Simulation summary

## Ga dangling bond (backed by three N) with Si in place of the Ga near the interface of Al2SiO5 on GaN(0001), Al2SiO5/GaN interface 1, gallium-polar (0001) orientation of the GaN, 0.8 Å into the GaN
hybrid DFT (HSE06) results
remark: one site in one model; a hybrid's energy for a metal is a doubtful reference; not checked against measurements
passivation reaction energy (negative if exothermic) exchanging atoms with Si and α-Ga (Fermi level at mid-gap of GaN): -0.14 eV

## Ga dangling bond (backed by three N) with Si in place of the Ga near the interface of SiO2 on the polar faces of GaN, SiO2/GaN interface 1, gallium-polar (0001) orientation of the GaN, 0.7 Å into the GaN
hybrid DFT (HSE06) results
remark: one site in one model; a hybrid's energy for a metal is a doubtful reference; not checked against measurements
passivation reaction energy (negative if exothermic) exchanging atoms with Si and α-Ga (Fermi level at mid-gap of GaN): -0.50 eV

## a Ga dangling bond (backed by two As and one O) with Si in place of the Ga near the interface of Al2O3 on cation-terminated In0.5Ga0.5As(001), 0.4 Å into the In0.5Ga0.5As from interface 1, the upper cation-terminated (001) face of In0.5Ga0.5As against Al2O3
hybrid DFT (HSE06) results
remark: one site in one model; the defect moves or rebonds away from this site; a hybrid's energy for a metal is a doubtful reference; not checked against measurements
passivation reaction energy (negative if exothermic) exchanging atoms with Si and α-Ga (Fermi level at mid-gap of In0.5Ga0.5As): 0.82 eV